We ran unimolecular rate theory on CCSD(T)//PBE0-D3(BJ) on gaseous RhCp(CO)2 (10 Pa mixed with 100 Pa of N₂) (remark: the same calculation in ωB97M-V missed its lab check on main-group rates; a ground state's spin is unsure) and found that its log10 of an upper bound on the total one-step unimolecular decomposition rate in s⁻¹ (100 °C) is -13.7, its log10 of an upper bound on the total one-step unimolecular decomposition rate in s⁻¹ (200 °C) is -7.0, its log10 of an upper bound on the total one-step unimolecular decomposition rate in s⁻¹ (300 °C) is -2.6, its log10 of an upper bound on the total one-step unimolecular decomposition rate in s⁻¹ (400 °C) is 0.5 and its temperature at which an upper bound on the total one-step unimolecular decomposition rate reaches 0.01 s⁻¹ is 315 °C. When gaseous CH3CCC(CH3)O (10 Pa mixed with 100 Pa of N₂) is calculated with unimolecular rate theory on PBE0-D3(BJ) (remark: the same calculation in ωB97M-V missed its lab check on main-group rates; faster routes may be missing), the log10 of an upper bound on the total one-step unimolecular decomposition rate in s⁻¹ (100 °C) is -28.5, the log10 of an upper bound on the total one-step unimolecular decomposition rate in s⁻¹ (200 °C) is -18.5, the log10 of an upper bound on the total one-step unimolecular decomposition rate in s⁻¹ (300 °C) is -12.0, the log10 of an upper bound on the total one-step unimolecular decomposition rate in s⁻¹ (400 °C) is -7.5 and the temperature at which an upper bound on the total one-step unimolecular decomposition rate reaches 0.01 s⁻¹ is 580 °C. When gaseous Nb(CH3)3Cl2 (10 Pa mixed with 100 Pa of N₂) is calculated with unimolecular rate theory on ωB97M(2)//PBE0-D3(BJ) (remark: the same calculation in ωB97M-V missed its lab check on main-group rates; faster routes may be missing), the log10 of an upper bound on the total one-step unimolecular decomposition rate in s⁻¹ (100 °C) is -6.8, the log10 of an upper bound on the total one-step unimolecular decomposition rate in s⁻¹ (200 °C) is -2.3, the log10 of an upper bound on the total one-step unimolecular decomposition rate in s⁻¹ (300 °C) is 1.2, the log10 of an upper bound on the total one-step unimolecular decomposition rate in s⁻¹ (400 °C) is 3.6 and the temperature at which an upper bound on the total one-step unimolecular decomposition rate reaches 0.01 s⁻¹ is 205 °C. When gaseous Nb((CH3)3CN)(N(CH3)2)3 (10 Pa in 100 Pa of N2) is calculated with unimolecular rate theory on ωB97M-V//PBE0-D3(BJ) (remark: this method missed its lab check on main-group rates), the log10 of an upper bound on the total one-step unimolecular decomposition rate in s⁻¹ (100 °C) is -11.9, the log10 of an upper bound on the total one-step unimolecular decomposition rate in s⁻¹ (200 °C) is -6.2, the log10 of an upper bound on the total one-step unimolecular decomposition rate in s⁻¹ (300 °C) is -1.9, the log10 of an upper bound on the total one-step unimolecular decomposition rate in s⁻¹ (400 °C) is 0.8 and the temperature at which an upper bound on the total one-step unimolecular decomposition rate reaches 0.01 s⁻¹ is 295 °C. When gaseous WOF2 (10 Pa mixed with 100 Pa of N₂) is calculated with unimolecular rate theory on ωB97M(2)//PBE0-D3(BJ) (remark: the same calculation in ωB97M-V missed its lab check on main-group rates; the fastest channel needs a change of spin, so may be far slower), the log10 of an upper bound on the total one-step unimolecular decomposition rate in s⁻¹ (100 °C) is -67.6, the log10 of an upper bound on the total one-step unimolecular decomposition rate in s⁻¹ (200 °C) is -50.5, the log10 of an upper bound on the total one-step unimolecular decomposition rate in s⁻¹ (300 °C) is -39.4 and the log10 of an upper bound on the total one-step unimolecular decomposition rate in s⁻¹ (400 °C) is -31.7. We ran unimolecular rate theory on PBE0-D3(BJ) on gaseous WO2Cl (10 Pa in 100 Pa of N2) (remark: the same calculation in ωB97M-V missed its lab check on main-group rates) and found that its log10 of an upper bound on the total one-step unimolecular decomposition rate in s⁻¹ (100 °C) is -52.3, its log10 of an upper bound on the total one-step unimolecular decomposition rate in s⁻¹ (200 °C) is -38.5, its log10 of an upper bound on the total one-step unimolecular decomposition rate in s⁻¹ (300 °C) is -29.6 and its log10 of an upper bound on the total one-step unimolecular decomposition rate in s⁻¹ (400 °C) is -23.4. When gaseous cyclo[CH2CH2CH2CH2CH2] (10 Pa mixed with 100 Pa of N₂) is calculated with unimolecular rate theory on ωB97M(2)//PBE0-D3(BJ) (remark: the same calculation in ωB97M-V missed its lab check on main-group rates; faster routes may be missing), the log10 of an upper bound on the total one-step unimolecular decomposition rate in s⁻¹ (100 °C) is -38.8, the log10 of an upper bound on the total one-step unimolecular decomposition rate in s⁻¹ (200 °C) is -26.8, the log10 of an upper bound on the total one-step unimolecular decomposition rate in s⁻¹ (300 °C) is -18.9, the log10 of an upper bound on the total one-step unimolecular decomposition rate in s⁻¹ (400 °C) is -13.4 and the temperature at which an upper bound on the total one-step unimolecular decomposition rate reaches 0.01 s⁻¹ is 770 °C. We ran unimolecular rate theory on ωB97M(2)//PBE0-D3(BJ) on gaseous CH3CH(CH3)NH2 (10 Pa mixed with 100 Pa of N₂) (remark: the same calculation in ωB97M-V missed its lab check on main-group rates) and found that its log10 of an upper bound on the total one-step unimolecular decomposition rate in s⁻¹ (100 °C) is -27.2, its log10 of an upper bound on the total one-step unimolecular decomposition rate in s⁻¹ (200 °C) is -18.5, its log10 of an upper bound on the total one-step unimolecular decomposition rate in s⁻¹ (300 °C) is -12.4, its log10 of an upper bound on the total one-step unimolecular decomposition rate in s⁻¹ (400 °C) is -7.7 and its temperature at which an upper bound on the total one-step unimolecular decomposition rate reaches 0.01 s⁻¹ is 580 °C. When gaseous Si(CH3)3(OC(CF3)(CHC(CF3)(O))) (10 Pa in 100 Pa of N2) is calculated with unimolecular rate theory on r²SCAN-D4//PBE0-D3(BJ) (remark: the same calculation in ωB97M-V missed its lab check on main-group rates; faster routes may be missing), the log10 of an upper bound on the total one-step unimolecular decomposition rate in s⁻¹ (100 °C) is 0.5, the log10 of an upper bound on the total one-step unimolecular decomposition rate in s⁻¹ (200 °C) is 4.1, the log10 of an upper bound on the total one-step unimolecular decomposition rate in s⁻¹ (300 °C) is 6.2, the log10 of an upper bound on the total one-step unimolecular decomposition rate in s⁻¹ (400 °C) is 6.8 and the temperature at which an upper bound on the total one-step unimolecular decomposition rate reaches 0.01 s⁻¹ is 50 °C. We ran unimolecular rate theory on PBE0-D3(BJ) on gaseous Nb(N(CH3)2)5 (10 Pa mixed with 100 Pa of N₂) (remark: the same calculation in ωB97M-V missed its lab check on main-group rates) and found that its log10 of an upper bound on the total one-step unimolecular decomposition rate in s⁻¹ (100 °C) is -3.1, its log10 of an upper bound on the total one-step unimolecular decomposition rate in s⁻¹ (200 °C) is 0.4, its log10 of an upper bound on the total one-step unimolecular decomposition rate in s⁻¹ (300 °C) is 2.9, its log10 of an upper bound on the total one-step unimolecular decomposition rate in s⁻¹ (400 °C) is 5.1 and its temperature at which an upper bound on the total one-step unimolecular decomposition rate reaches 0.01 s⁻¹ is 125 °C. We ran unimolecular rate theory on r²SCAN-D4//PBE0-D3(BJ) on gaseous Ru(dmpd)2 (10 Pa in 100 Pa of N2, dmpd: 2,4-dimethylpentadienyl) (remark: the same calculation in ωB97M-V missed its lab check on main-group rates) and found that its log10 of an upper bound on the total one-step unimolecular decomposition rate in s⁻¹ (100 °C) is -33.5, its log10 of an upper bound on the total one-step unimolecular decomposition rate in s⁻¹ (200 °C) is -21.9, its log10 of an upper bound on the total one-step unimolecular decomposition rate in s⁻¹ (300 °C) is -14.2, its log10 of an upper bound on the total one-step unimolecular decomposition rate in s⁻¹ (400 °C) is -8.9 and its temperature at which an upper bound on the total one-step unimolecular decomposition rate reaches 0.01 s⁻¹ is 595 °C. We ran unimolecular rate theory on CCSD(T)//PBE0-D3(BJ) on gaseous SiI3OC(CH3)(CHC(CH3)(O)) (10 Pa in 100 Pa of N2) (remark: the same calculation in ωB97M-V missed its lab check on main-group rates; faster routes may be missing) and found that its log10 of an upper bound on the total one-step unimolecular decomposition rate in s⁻¹ (100 °C) is -1.5, its log10 of an upper bound on the total one-step unimolecular decomposition rate in s⁻¹ (200 °C) is 2.3, its log10 of an upper bound on the total one-step unimolecular decomposition rate in s⁻¹ (300 °C) is 4.8, its log10 of an upper bound on the total one-step unimolecular decomposition rate in s⁻¹ (400 °C) is 6.1 and its temperature at which an upper bound on the total one-step unimolecular decomposition rate reaches 0.01 s⁻¹ is 90 °C. When gaseous CH3N(CH3)CH2CH2NCH2 (10 Pa mixed with 100 Pa of N₂) is calculated with unimolecular rate theory on PBE0-D3(BJ) (remark: the same calculation in ωB97M-V missed its lab check on main-group rates; faster routes may be missing), the log10 of an upper bound on the total one-step unimolecular decomposition rate in s⁻¹ (100 °C) is -16.7, the log10 of an upper bound on the total one-step unimolecular decomposition rate in s⁻¹ (200 °C) is -9.3, the log10 of an upper bound on the total one-step unimolecular decomposition rate in s⁻¹ (300 °C) is -4.2, the log10 of an upper bound on the total one-step unimolecular decomposition rate in s⁻¹ (400 °C) is -0.6 and the temperature at which an upper bound on the total one-step unimolecular decomposition rate reaches 0.01 s⁻¹ is 355 °C. When gaseous NbF4 (10 Pa mixed with 100 Pa of N₂) is calculated with unimolecular rate theory on ωB97M(2)//PBE0-D3(BJ) (remark: the same calculation in ωB97M-V missed its lab check on main-group rates; a ground state's spin is unsure), the log10 of an upper bound on the total one-step unimolecular decomposition rate in s⁻¹ (100 °C) is -59.7, the log10 of an upper bound on the total one-step unimolecular decomposition rate in s⁻¹ (200 °C) is -43.5, the log10 of an upper bound on the total one-step unimolecular decomposition rate in s⁻¹ (300 °C) is -33.1 and the log10 of an upper bound on the total one-step unimolecular decomposition rate in s⁻¹ (400 °C) is -25.9. We ran unimolecular rate theory on CCSD(T)//PBE0-D3(BJ) on gaseous cyclo[CH(CH3)CH2CH2CH2CH2CH2] (10 Pa mixed with 100 Pa of N₂) (remark: the same calculation in ωB97M-V missed its lab check on main-group rates; faster routes may be missing) and found that its log10 of an upper bound on the total one-step unimolecular decomposition rate in s⁻¹ (100 °C) is -32.6, its log10 of an upper bound on the total one-step unimolecular decomposition rate in s⁻¹ (200 °C) is -21.6, its log10 of an upper bound on the total one-step unimolecular decomposition rate in s⁻¹ (300 °C) is -14.4, its log10 of an upper bound on the total one-step unimolecular decomposition rate in s⁻¹ (400 °C) is -9.4 and its temperature at which an upper bound on the total one-step unimolecular decomposition rate reaches 0.01 s⁻¹ is 630 °C. We ran unimolecular rate theory on r²SCAN-D4//PBE0-D3(BJ) on gaseous CHICO (10 Pa mixed with 100 Pa of N₂) (remark: the same calculation in ωB97M-V missed its lab check on main-group rates; faster routes may be missing) and found that its log10 of an upper bound on the total one-step unimolecular decomposition rate in s⁻¹ (100 °C) is -16.0, its log10 of an upper bound on the total one-step unimolecular decomposition rate in s⁻¹ (200 °C) is -10.1, its log10 of an upper bound on the total one-step unimolecular decomposition rate in s⁻¹ (300 °C) is -6.3, its log10 of an upper bound on the total one-step unimolecular decomposition rate in s⁻¹ (400 °C) is -3.7 and its temperature at which an upper bound on the total one-step unimolecular decomposition rate reaches 0.01 s⁻¹ is 490 °C. We ran unimolecular rate theory on r²SCAN-D4//PBE0-D3(BJ) on gaseous NbI4 (10 Pa mixed with 100 Pa of N₂) (remark: the same calculation in ωB97M-V missed its lab check on main-group rates) and found that its log10 of an upper bound on the total one-step unimolecular decomposition rate in s⁻¹ (100 °C) is -21.9, its log10 of an upper bound on the total one-step unimolecular decomposition rate in s⁻¹ (200 °C) is -14.2, its log10 of an upper bound on the total one-step unimolecular decomposition rate in s⁻¹ (300 °C) is -9.4, its log10 of an upper bound on the total one-step unimolecular decomposition rate in s⁻¹ (400 °C) is -6.2 and its temperature at which an upper bound on the total one-step unimolecular decomposition rate reaches 0.01 s⁻¹ is 605 °C. When gaseous AlBr (10 Pa mixed with 100 Pa of N₂) is calculated with unimolecular rate theory on PBE0-D3(BJ) (remark: the same calculation in ωB97M-V missed its lab check on main-group rates), the log10 of an upper bound on the total one-step unimolecular decomposition rate in s⁻¹ (100 °C) is -53.0, the log10 of an upper bound on the total one-step unimolecular decomposition rate in s⁻¹ (200 °C) is -40.4, the log10 of an upper bound on the total one-step unimolecular decomposition rate in s⁻¹ (300 °C) is -32.2 and the log10 of an upper bound on the total one-step unimolecular decomposition rate in s⁻¹ (400 °C) is -26.4. When gaseous CH3N(CH3)CH2CHNCH3 (10 Pa mixed with 100 Pa of N₂) is calculated with unimolecular rate theory on ωB97M-V//PBE0-D3(BJ) (remark: this method missed its lab check on main-group rates; faster routes may be missing), the log10 of an upper bound on the total one-step unimolecular decomposition rate in s⁻¹ (100 °C) is -18.9, the log10 of an upper bound on the total one-step unimolecular decomposition rate in s⁻¹ (200 °C) is -10.7, the log10 of an upper bound on the total one-step unimolecular decomposition rate in s⁻¹ (300 °C) is -5.3, the log10 of an upper bound on the total one-step unimolecular decomposition rate in s⁻¹ (400 °C) is -1.5 and the temperature at which an upper bound on the total one-step unimolecular decomposition rate reaches 0.01 s⁻¹ is 385 °C. When gaseous cyclo[C(C(CH3)2)CHCHC(CH2)CHCH] (10 Pa in 100 Pa of N2) is calculated with unimolecular rate theory on r²SCAN-D4//PBE0-D3(BJ) (remark: the same calculation in ωB97M-V missed its lab check on main-group rates; faster routes may be missing), the log10 of an upper bound on the total one-step unimolecular decomposition rate in s⁻¹ (100 °C) is -20.4, the log10 of an upper bound on the total one-step unimolecular decomposition rate in s⁻¹ (200 °C) is -12.5, the log10 of an upper bound on the total one-step unimolecular decomposition rate in s⁻¹ (300 °C) is -7.3, the log10 of an upper bound on the total one-step unimolecular decomposition rate in s⁻¹ (400 °C) is -3.6 and the temperature at which an upper bound on the total one-step unimolecular decomposition rate reaches 0.01 s⁻¹ is 455 °C. When gaseous CH2CHCHCCCH2 (10 Pa mixed with 100 Pa of N₂) is calculated with unimolecular rate theory on r²SCAN-D4//PBE0-D3(BJ) (remark: the same calculation in ωB97M-V missed its lab check on main-group rates; faster routes may be missing), the log10 of an upper bound on the total one-step unimolecular decomposition rate in s⁻¹ (100 °C) is -30.9, the log10 of an upper bound on the total one-step unimolecular decomposition rate in s⁻¹ (200 °C) is -20.7, the log10 of an upper bound on the total one-step unimolecular decomposition rate in s⁻¹ (300 °C) is -14.1, the log10 of an upper bound on the total one-step unimolecular decomposition rate in s⁻¹ (400 °C) is -9.4 and the temperature at which an upper bound on the total one-step unimolecular decomposition rate reaches 0.01 s⁻¹ is 650 °C. We ran unimolecular rate theory on PBE0-D3(BJ) on gaseous cyclo[C(CCH2)CHCHCHCH] (10 Pa in 100 Pa of N2) (remark: the same calculation in ωB97M-V missed its lab check on main-group rates; faster routes may be missing) and found that its log10 of an upper bound on the total one-step unimolecular decomposition rate in s⁻¹ (100 °C) is -30.5, its log10 of an upper bound on the total one-step unimolecular decomposition rate in s⁻¹ (200 °C) is -20.4, its log10 of an upper bound on the total one-step unimolecular decomposition rate in s⁻¹ (300 °C) is -13.9, its log10 of an upper bound on the total one-step unimolecular decomposition rate in s⁻¹ (400 °C) is -9.2 and its temperature at which an upper bound on the total one-step unimolecular decomposition rate reaches 0.01 s⁻¹ is 650 °C. When gaseous RhF6 (10 Pa mixed with 100 Pa of N₂) is calculated with unimolecular rate theory on ωB97M(2)//PBE0-D3(BJ) (remark: the same calculation in ωB97M-V missed its lab check on main-group rates; faster routes may be missing), the log10 of an upper bound on the total one-step unimolecular decomposition rate in s⁻¹ (100 °C) is -9.1, the log10 of an upper bound on the total one-step unimolecular decomposition rate in s⁻¹ (200 °C) is -4.0, the log10 of an upper bound on the total one-step unimolecular decomposition rate in s⁻¹ (300 °C) is -0.9, the log10 of an upper bound on the total one-step unimolecular decomposition rate in s⁻¹ (400 °C) is 1.1 and the temperature at which an upper bound on the total one-step unimolecular decomposition rate reaches 0.01 s⁻¹ is 260 °C. When gaseous MoOI4 (10 Pa in 100 Pa of N2) is calculated with unimolecular rate theory on ωB97M-V//PBE0-D3(BJ) (remark: this method missed its lab check on main-group rates; spin-contaminated), the log10 of an upper bound on the total one-step unimolecular decomposition rate in s⁻¹ (100 °C) is 4.9, the log10 of an upper bound on the total one-step unimolecular decomposition rate in s⁻¹ (200 °C) is 5.8, the log10 of an upper bound on the total one-step unimolecular decomposition rate in s⁻¹ (300 °C) is 6.2 and the log10 of an upper bound on the total one-step unimolecular decomposition rate in s⁻¹ (400 °C) is 6.4. When gaseous H2O (10 Pa mixed with 100 Pa of N₂) is calculated with unimolecular rate theory on ωB97M-V//PBE0-D3(BJ) (remark: this method missed its lab check on main-group rates), the log10 of an upper bound on the total one-step unimolecular decomposition rate in s⁻¹ (100 °C) is -59.8, the log10 of an upper bound on the total one-step unimolecular decomposition rate in s⁻¹ (200 °C) is -45.4, the log10 of an upper bound on the total one-step unimolecular decomposition rate in s⁻¹ (300 °C) is -36.0 and the log10 of an upper bound on the total one-step unimolecular decomposition rate in s⁻¹ (400 °C) is -29.4. When gaseous Ni(EtCp)2 (10 Pa in 100 Pa of N2) is calculated with unimolecular rate theory on PBE0-D3(BJ) (remark: the same calculation in ωB97M-V missed its lab check on main-group rates), the log10 of an upper bound on the total one-step unimolecular decomposition rate in s⁻¹ (100 °C) is -18.2, the log10 of an upper bound on the total one-step unimolecular decomposition rate in s⁻¹ (200 °C) is -11.4, the log10 of an upper bound on the total one-step unimolecular decomposition rate in s⁻¹ (300 °C) is -7.0, the log10 of an upper bound on the total one-step unimolecular decomposition rate in s⁻¹ (400 °C) is -3.7 and the temperature at which an upper bound on the total one-step unimolecular decomposition rate reaches 0.01 s⁻¹ is 460 °C. When gaseous MoCl5 (10 Pa in 100 Pa of N2) is calculated with unimolecular rate theory on CCSD(T)//PBE0-D3(BJ) (remark: the same calculation in ωB97M-V missed its lab check on main-group rates), the log10 of an upper bound on the total one-step unimolecular decomposition rate in s⁻¹ (100 °C) is -7.7, the log10 of an upper bound on the total one-step unimolecular decomposition rate in s⁻¹ (200 °C) is -3.0, the log10 of an upper bound on the total one-step unimolecular decomposition rate in s⁻¹ (300 °C) is -0.3, the log10 of an upper bound on the total one-step unimolecular decomposition rate in s⁻¹ (400 °C) is 1.5 and the temperature at which an upper bound on the total one-step unimolecular decomposition rate reaches 0.01 s⁻¹ is 230 °C. We ran unimolecular rate theory on PBE0-D3(BJ) on gaseous WOF4 (10 Pa in 100 Pa of N2) (remark: the same calculation in ωB97M-V missed its lab check on main-group rates) and found that its log10 of an upper bound on the total one-step unimolecular decomposition rate in s⁻¹ (100 °C) is -55.0, its log10 of an upper bound on the total one-step unimolecular decomposition rate in s⁻¹ (200 °C) is -39.5, its log10 of an upper bound on the total one-step unimolecular decomposition rate in s⁻¹ (300 °C) is -29.4 and its log10 of an upper bound on the total one-step unimolecular decomposition rate in s⁻¹ (400 °C) is -22.4. We ran unimolecular rate theory on r²SCAN-D4//PBE0-D3(BJ) on gaseous Ru(cod)(CO)3 (10 Pa in 100 Pa of N2, cod: 1,5-cyclooctadiene) (remark: the same calculation in ωB97M-V missed its lab check on main-group rates; faster routes may be missing) and found that its log10 of an upper bound on the total one-step unimolecular decomposition rate in s⁻¹ (100 °C) is -2.8, its log10 of an upper bound on the total one-step unimolecular decomposition rate in s⁻¹ (200 °C) is 1.6, its log10 of an upper bound on the total one-step unimolecular decomposition rate in s⁻¹ (300 °C) is 4.5, its log10 of an upper bound on the total one-step unimolecular decomposition rate in s⁻¹ (400 °C) is 6.2 and its temperature at which an upper bound on the total one-step unimolecular decomposition rate reaches 0.01 s⁻¹ is 115 °C. We ran unimolecular rate theory on ωB97M-V//PBE0-D3(BJ) on gaseous CF2O (10 Pa in 100 Pa of N2) (remark: this method missed its lab check on main-group rates) and found that its log10 of an upper bound on the total one-step unimolecular decomposition rate in s⁻¹ (100 °C) is -58.2, its log10 of an upper bound on the total one-step unimolecular decomposition rate in s⁻¹ (200 °C) is -43.3, its log10 of an upper bound on the total one-step unimolecular decomposition rate in s⁻¹ (300 °C) is -33.6 and its log10 of an upper bound on the total one-step unimolecular decomposition rate in s⁻¹ (400 °C) is -26.8. We ran unimolecular rate theory on r²SCAN-D4//PBE0-D3(BJ) on gaseous RuF3 (10 Pa mixed with 100 Pa of N₂) (remark: the same calculation in ωB97M-V missed its lab check on main-group rates; spin-orbit coupling is treated only roughly) and found that its log10 of an upper bound on the total one-step unimolecular decomposition rate in s⁻¹ (100 °C) is -34.1, its log10 of an upper bound on the total one-step unimolecular decomposition rate in s⁻¹ (200 °C) is -24.3, its log10 of an upper bound on the total one-step unimolecular decomposition rate in s⁻¹ (300 °C) is -18.0 and its log10 of an upper bound on the total one-step unimolecular decomposition rate in s⁻¹ (400 °C) is -13.6. When gaseous Al(CH3)2Cp (10 Pa mixed with 100 Pa of N₂) is calculated with unimolecular rate theory on r²SCAN-D4//PBE0-D3(BJ) (remark: the same calculation in ωB97M-V missed its lab check on main-group rates), the log10 of an upper bound on the total one-step unimolecular decomposition rate in s⁻¹ (100 °C) is -23.4, the log10 of an upper bound on the total one-step unimolecular decomposition rate in s⁻¹ (200 °C) is -14.6, the log10 of an upper bound on the total one-step unimolecular decomposition rate in s⁻¹ (300 °C) is -8.8, the log10 of an upper bound on the total one-step unimolecular decomposition rate in s⁻¹ (400 °C) is -4.7 and the temperature at which an upper bound on the total one-step unimolecular decomposition rate reaches 0.01 s⁻¹ is 485 °C.